Simulation summary

MgHfNiZn (110) [F$\bar{4}$3m], 8.9-Å-thick slab / r²SCAN+rVV10 / density of electronic states g(E) within roughly 0.2 eV on either side of the Fermi level: 0.565 states/eV per atom
NaSr$_{3}$PbB$_{3}$N$_{6}$ [R$\bar{3}$m] / DFT-r2SCAN / B$_{0}$: 80 GPa
Ta$_{3}$Sn [P4/mmm], v$_{Sn}$[0], supercell size: 32 atoms, chemical potential limit: Ta-rich / DFT-PBEsol / ΔE$_{f}$: 3.03 eV
Mo$_{4}$As$_{5}$P [Cm] / PET-OMat-S (machine-learned potential) / B$_{0}$: 123 GPa
CaRhGa$_{3}$ [I4mm], Si$_{Ga}$ (8-fold site), substituted fraction x = 1/15 / DFT (LDA) / density of electronic states g(E) within roughly 0.4 eV on either side of the Fermi level: 0.479 states/eV per atom
VFe$_{2}$Pd$_{2}$Pt$_{4}$ [Cm] / DFT-PBEsol (remark: doubtful) / density of electronic states g(E) within roughly 0.4 eV on either side of the Fermi level: 0.752 states/eV per atom / spin polarisation near the Fermi level: -31.56 % / largest atomic spin magnetic moment: 2.838 μB / VFe$_{2}$Pd$_{6}$–VFe$_{2}$Pt$_{6}$ mixing energy (Fmmm endmembers as reference): -10.35 meV atom⁻¹
ZrNbNiSi$_{2}$ (001) [C2/m], 8.2-Å-thick slab / DFT-PBEsol / specific surface energy: 2.23 J/m²
hexagonal K$_{3}$Bi (0001) [P6$_{3}$/mmc], 10.9-Å-thick slab / DFT (LDA) (remark: doubtful: it includes the strain energy of another functional's geometry) / specific surface energy: 0.30 J/m²
PtCu6 [R-3], (10-11) surface, 12.9 Å film / DFT-HSE06 / WF: 4.29 eV
Pd2Sn [Pnma], In substituting for Sn, 1 in 8 / SevenNet-l3i5 (machine-learned potential) / energy of substitution: 0.03 eV
Sc2ZrGaN [P4/mmm], neutral Sc vacancy, 30-atom cell, from the pure elements / DFT-HSE06 (remark: doubtful: it includes the strain energy of another functional's geometry) / ΔE$_{f}$: 1.66 eV
Zr$_{3}$PtPd$_{2}$Al$_{3}$ (10$\bar{1}$0) [P$\bar{6}$2m], 11.9-Å-thick slab / r²SCAN+SOC / specific surface energy: 1.97 J/m²
Mg$_{3}$YCu$_{3}$ (0001) [P6$_{3}$/m], 10.9-Å-thick slab / DFT-HSE06 / WF: 3.69 eV
Sr2HfSnO6 [P21/c], Nb substituting for Hf, 1 in 4 / HSEsol / calculated widest band gap in the vicinity of the Fermi level: 3.679 eV / calculated energy gap between occupied and unoccupied states: 1.797 eV / total magnetization of the cell: 1 μB / largest atomic spin magnetic moment: 0.748 μB
Ti$_{3}$Sn [Pm$\bar{3}$m], Si$_{Ti}$, substituted fraction x = 1/24 / DFT-PBEsol / density of electronic states g(E) within roughly 0.4 eV on either side of the Fermi level: 1.332 states/eV per atom
Cu$_{4}$In$_{2}$SnBi [Pmm2] / SG4 / cell volume per atom: 18.7 A^3/atom
Al$_{6}$PAs$_{2}$Sb$_{3}$ [Cm] / DFT-HSE06 / calculated band gap: 1.56 eV
La$_{6}$CoZn$_{2}$ [P$\bar{6}$2m] / HSEsol / density of electronic states g(E) within roughly 0.4 eV on either side of the Fermi level: 0.912 states/eV per atom
Y4BSeS2 [Cmmm] / DFT (LDA) (remark: doubtful: it includes the strain energy of another functional's geometry) / Y$_{4}$BSe$_{3}$–Y$_{4}$BS$_{3}$ mixing energy (Cmmm endmembers as reference): -20.52 meV atom⁻¹
ZrInSn [Cmcm], (001) surface, 4.2 Å film / DFT (LDA) / WF: 4.29 eV
Pb$_{8}$Mg$_{2}$TeS$_{5}$Se$_{4}$ [Amm2] / DFT-HSE06 / crystal density: 7.033 g/cm3 / average nearest-neighbor distance: 2.769 angstrom / cell length a: 6.043 angstrom / cell parameter along the b axis: 6.042 angstrom / c: 29.88 angstrom / average distance between each S atom and its closest neighbour: 2.736 angstrom
Cs$_{2}$K$_{2}$CdP$_{2}$ [R$\bar{3}$m] / DFT-HSE06 / calculated widest band gap in the vicinity of the Fermi level: 1.323 eV / calculated energy gap between occupied and unoccupied states: 1.323 eV
Hf$_{4}$C$_{2}$SiGe [P$\bar{6}$m2] / MACE-MPA-0 (machine-learned potential) / B$_{0}$: 168 GPa
HfPtAl [P$\bar{6}$2c], v$_{Pt}$[0] (10-fold site), supercell size: 36 atoms, reference: pure elements / MACE-MPA-0 (machine-learned potential) / ΔE$_{f}$: 3.98 eV